r2SCAN+rVV10//rev-vdW-DF2 gives SiCl3CH3* on the Ni-terminated δ-Ni2Si(100) surface (axes b < a < c) (remark: the same calculation in rev-vdW-DF2 missed its lab check) a surface binding energy of the adsorbate, E_b (negative if bound) of -1.26 eV and a reaction energy of formation from gaseous CH4, SiH4, HCl and H2 of -3.75 eV.